First-principles data

cubic Fe1 Hf1 Zn4 (space group F-43m)
functional: r2SCAN meta-GGA
lattice parameter a: 6.937 Å

rhombohedral Bi3 Sb1 Se1 Te5 (space group R3m), S at the Se position, 1-in-4 replacement
functional: r²SCAN+D3(BJ)
lattice parameter a: 4.317 Å
lattice constant c: 61.69 Å
average distance from the impurity site to the 3 nearest atoms: 2.774 Å
change in cell volume per atom: -0.407 %

cubic As1 Cu1 Pd2 (space group Fm-3m), Ni at the Cu position, 1-in-8 replacement
functional: r2SCAN meta-GGA
lattice parameter a: 6.120 Å
average distance from the impurity site to the 8 nearest atoms: 2.641 Å
change in cell volume per atom: -0.262 %

tetragonal Al1 Pt1 Rh2 (space group I-4m2)
functional: r2SCAN meta-GGA
lattice parameter a: 3.864 Å
lattice constant c: 7.537 Å

SrBi2O4 (space group C2/m), Br substituting for O (site 3 of 4), 1 in 16
functional: r²SCAN+D3(BJ)
lattice parameter a: 19.92 Å
b-axis length: 4.298 Å
lattice constant c: 6.419 Å
⟨dNN⟩ at the dopant site: 2.914 Å
change in cell volume per atom: 9.184 %

chalcopyrite CuGaS2, Na at the Ga position, 1-in-8 replacement
functional: r2SCAN meta-GGA
lattice parameter a: 5.320 Å
lattice constant c: 10.73 Å
average distance from the impurity site to the 4 nearest atoms: 2.553 Å
change in cell volume per atom: 2.188 %

SiP, As substituting for Si in a sheet, 1 in 32
functional: r2SCAN meta-GGA
lattice parameter a: 3.525 Å
distance between the outermost atomic planes: 4.376 Å
average distance from the impurity site to the 4 nearest atoms: 2.375 Å
relative variation of the area per atom: 0.292 %

trigonal Hf1 N1 Zr1 (space group P3m1)
functional: r2SCAN meta-GGA
lattice parameter a: 3.256 Å
lattice constant c: 5.214 Å
D_calc: 9.844 g/cm^3
average nearest-neighbor distance ⟨dNN⟩: 2.263 Å
minimum atomic pair distance r_min: 2.248 Å

NaRhSe2 (space group R-3m), Cr substituting for Rh, 1 in 7
functional: r2SCAN meta-GGA
lattice parameter a: 3.770 Å
lattice constant c: 19.83 Å
average distance from the impurity site to the 6 nearest atoms: 2.558 Å
change in cell volume per atom: 0.252 %

monoclinic Al8 Mo2 Ti1 (space group Cm)
functional: r2SCAN meta-GGA
lattice parameter a: 9.245 Å
b-axis length: 3.709 Å
lattice constant c: 9.937 Å

tetragonal P2 Ru2 Yb1 (space group I4/mmm)
functional: r2SCAN meta-GGA
lattice parameter a: 4.029 Å
lattice constant c: 9.592 Å

La2Rh2In3 (space group C2/m), Ga substituting for In (next to 2 In, 6 La and 4 Rh), 8.33% Ga
functional: r2SCAN meta-GGA
lattice parameter a: 10.33 Å
b-axis length: 4.455 Å
lattice constant c: 7.680 Å
average distance from the impurity site to the 12 nearest atoms: 3.099 Å
change in cell volume per atom: -1.161 %

tetragonal Cr4 Pt1 Rh11 (space group I4/mmm)
functional: r2SCAN meta-GGA
lattice parameter a: 7.588 Å
lattice constant c: 7.588 Å

CeAgSi2 (space group Cmcm)
functional: GGA-PBEsol
lattice parameter a: 4.128 Å
b-axis length: 17.52 Å
lattice constant c: 4.130 Å
D_calc: 6.764 g/cm^3
average nearest-neighbor distance ⟨dNN⟩: 2.549 Å
minimum atomic pair distance r_min: 2.302 Å

monoclinic Br6 Ge1 Hf1 (space group C2/m)
functional: r²SCAN+rVV10
lattice parameter a: 6.676 Å
b-axis length: 11.51 Å
lattice constant c: 6.649 Å
D_calc: 4.994 g/cm^3
average nearest-neighbor distance ⟨dNN⟩: 2.623 Å
mean Ge–neighbor distance (6 nearest neighbors): 2.776 Å

rhombohedral C5 Hf1 Mo1 Zr3 (space group R3m), F at the C position (site 3 of 5), 1-in-15 replacement
functional: r2SCAN meta-GGA
lattice parameter a: 3.284 Å
lattice constant c: 39.85 Å
average distance from the impurity site to the 6 nearest atoms: 2.494 Å
change in cell volume per atom: 0.723 %

In3Ga4As2Sb5 (space group P1)
functional: r2SCAN meta-GGA
lattice parameter a: 4.367 Å
b-axis length: 9.773 Å
lattice constant c: 10.71 Å

rhombohedral ordered Sc0.4In0.4Ga0.2N (space group R3m), C at the N position (next to 6 Sc), C doping level: 20%
functional: r2SCAN meta-GGA
lattice parameter a: 3.208 Å
lattice constant c: 39.76 Å
average distance from the impurity site to the 6 nearest atoms: 2.340 Å
change in cell volume per atom: 2.419 %

Ta5NbC6 (space group P-3m1), Mo substituting for Nb, 1 in 4
functional: GGA-PBEsol
lattice parameter a: 3.139 Å
lattice constant c: 15.36 Å
average distance from the impurity site to the 6 nearest atoms: 2.222 Å
change in cell volume per atom: -0.323 %

monoclinic InVO4 (space group C2/m), C at the O position (site 4 of 5), 1-in-16 replacement
functional: HSE06 hybrid DFT
lattice parameter a: 10.42 Å
b-axis length: 9.421 Å
lattice constant c: 7.064 Å
⟨dNN⟩ at the dopant site: 1.853 Å
change in cell volume per atom: 1.364 %

WPt6Cu (space group P4/mmm), Ag substituting for Cu, 1 in 4
functional: r2SCAN meta-GGA
lattice parameter a: 3.946 Å
lattice constant c: 7.701 Å
average distance from the impurity site to the 12 nearest atoms: 2.818 Å
change in cell volume per atom: 1.036 %

monoclinic Al5 Ti2 Zr1 (space group C2/m)
functional: r2SCAN meta-GGA
lattice parameter a: 5.658 Å
b-axis length: 5.658 Å
lattice constant c: 8.772 Å

tetragonal Co5 Fe7 Ni2 (space group P4/mmm), Pt at the Fe position (site 4 of 4), Pt doping level: 7.14%
functional: r2SCAN meta-GGA
lattice parameter a: 2.833 Å
lattice constant c: 20.17 Å
average distance from the impurity site to the 14 nearest atoms: 2.710 Å
change in cell volume per atom: 0.955 %

tetragonal O4 W1 Zr1 (space group I4_1/amd), Nb at the Zr position, 1-in-4 replacement
functional: r2SCAN meta-GGA
lattice parameter a: 4.961 Å
lattice constant c: 10.06 Å
average distance from the impurity site to the 8 nearest atoms: 2.163 Å
change in cell volume per atom: -0.853 %